First-principles data

Within GGA-PBEsol, Sr2Bi3 in Pnna (r2SCAN structure, axes c < b < a) (remark: without dispersion, so weakly bound layers or chains may lie too far apart) is found to have a ballistic conductance per unit area across the (111) plane of 0.188 ×10¹⁵ S/m². F on O's site in amorphous In-Ga oxide (In:Ga = 1:1) (at an O site originally bonded to Ga at 1.98 Å, Ga at 2.04 Å, In at 2.16 Å, In at 2.54 Å) was studied in HISS (remark: a learned potential made the glass; not checked against measurements; one site in one model), where its reaction energy for filling the oxygen vacancy with ½F$_2$ (charge state 0 → +1, Fermi level at the CBM, negative if favorable) equals -5.25 eV and its reaction energy for filling the oxygen vacancy with ½F$_2$ (charge state +2 → +1, Fermi level at the CBM, negative if favorable) equals -5.83 eV. Rh(111): cyclo[CH$_2$CH$_2$CH$_2$CHCH]* → cyclo[CH$_2$CH$_2$CHCHCH]* + H* was studied in optB88-vdW//rev-vdW-DF2 (remark: the same calculation in rev-vdW-DF2 missed its lab check), where its intrinsic activation energy of the surface step, from the adsorbed reactant equals 0.55 eV and its TS energy vs. gas-phase reactant equals -0.90 eV. Within r2SCAN with HSE06 band edges, the gold interstitial (Au$_\text{i}$) in rutile TiO$_2$ (dopant-favourable growth limit, μ_Au − μ_Au(elemental) = 0 eV) (remark: a lower state may be missing; an unsure finite-size correction; not checked against measurements) is found to have an E$_{form}$ at the VBM (q = +5) of -3.46 eV. Within r2SCAN+rVV10, one H2 molecule in a-SiOCN (11 at.% H, Si$_{40}$O$_{40}$N$_{18}$C$_{10}$H$_{14}$ supercell) (most stable location in one simulation box, center-to-nearest-atom distance in undisturbed glass: 2.33 Å, shortest H···H contact: 2.34 Å) (remark: not checked against measurements; the glass is a bond-switching model) is found to have a ΔE$_{sol}$ (free gas → dissolved state, negative if exothermic) of -0.14 eV and a zero-point energy correction to the solution energy of 0.07 eV. Within ωB97M-V//ωB97X-D3(BJ), the gas-phase dissociative electron attachment e⁻ + CH3C≡CH → C2H⁻ + CH3 (parent molecule: propyne) (remark: not checked against measurements) is found to have a 0 K thermochemical threshold energy of 2.43 eV. The reaction Si-C + CH3OH → Si-OCH3 + H-C of one molecule with one Si-C bond in hydrogenated a-SiCN containing 39 atom % H (Si$_{36}$N$_{22}$C$_{28}$H$_{54}$ supercell) (TS at a single typical site (before reaction: bond length 1.9 Å, Si under attack with 1 N and 3 C neighbors, departing C with 1 H and 3 Si at 104°, 110° and 121° to the bond)) was studied in r2SCAN+rVV10 (remark: the glass is a bond-switching model), where its partial-Hessian imaginary frequency (remaining host atoms fixed) equals 463 cm-1, its distance between the attacked Si and the leaving C equals 2.26 Å, its Si–O_mol distance at the attacked Si equals 1.84 Å, its d(O_molecule–H_transferred) equals 1.46 Å and its C···H distance (leaving atom to transferred atom) equals 1.21 Å. Within r²SCAN, an ordered alloy with Al on 1 of 16 Si sites in Si in Fd$\bar{3}$m (electrically neutral F$\bar{4}$3m cell of Si$_{15}$Al, shear loading along [11$\bar{2}$] on (111), fully relaxed apart from the imposed shear) (remark: on a k-mesh that may miss the band edges) is found to have a computed HOMO–LUMO gap under 0% shear strain (zero if the impurity introduces free carriers) of 0.00 eV, a computed HOMO–LUMO gap under 1.4% shear strain (zero if the impurity introduces free carriers) of 0.00 eV, a computed HOMO–LUMO gap under 3.5% shear strain (zero if the impurity introduces free carriers) of 0.00 eV, a computed HOMO–LUMO gap under 7% shear strain (zero if the impurity introduces free carriers) of 0.00 eV, a computed HOMO–LUMO gap under 10.5% shear strain (zero if the impurity introduces free carriers) of 0.00 eV and a computed HOMO–LUMO gap under 14% shear strain (zero if the impurity introduces free carriers) of 0.00 eV. Within r2SCAN+rVV10, the reaction O-H* + Al(iBu)3 → O-Al(iBu)2* + isobutane (Al(iBu)3 = triisobutylaluminium) on a-SiO$_2$ with an OH site density of 4.1 sites/nm² (1.45 nm² surface unit cell) (remark: not checked against measurements; one patch of a glass that a learned potential made; the reference surface relaxed to a lower form; the slab has a lower form) is found to have a reaction energy from the separated reactants to the adsorbed products of -2.98 eV, a reaction energy including product desorption, relative to the separated reactants of -2.65 eV, a reaction energy from the separated reactants to the separated products, with the surface annealed of -2.78 eV and a desorption energy of the gaseous by-product of 0.32 eV. Interstitial B in monoclinic HfO2 in P21/c (charge -2, spin 1/2, about C1 symmetry, nucleus: B with 1 O at 1.48 Å and 5 Hf at 2.26 to 2.83 Å, part of the defect and with the most spin) was studied in DD-PBE0 on HSE06 geometries (remark: this charge is never the stable one), where its isotropic component of the boron-11 hyperfine interaction equals 22.4 MHz, its b(¹¹B) (A∥ = a + 2b) equals 27.3 MHz, its boron-11 quadrupole coupling constant (QCC) equals -2.37 MHz and its N↑ − N↓ in the atom's Voronoi cell equals 0.441 electrons. The reaction C3H9OSi* + H* → C3H10OSi at a full inhibitor layer of (dimethylamino)trimethylsilane (bound by SiMe3(NMe2) + H* → SiC3H9* + C2H7N; 2.7 per nm²) on Mo native oxide, modeled as a-MoO$_3$ with 4.1 OH/nm² (1.46 nm² surface unit cell) was studied in rev-vdW-DF2//r2SCAN+rVV10 (remark: r2SCAN+rVV10 missed its lab check on layers' densities and losses; an approximate top, which may be no true saddle; one patch of a glass that a learned potential made), where its activation barrier equals 0.99 eV. the aqueous cleavage of the Si-Ge bond of SiH(GeH3)(OH)-GeH3 (a cluster model of SiGe) by F⁻ (3 further explicit waters, etchant at 1 mol/L, associative path) was studied in ωB97M-V/SMD//B3LYP-D4 (remark: this method missed its lab check), where its product-complex free energy at 25 °C, referenced to the free reactants equals -49.8 kJ/mol.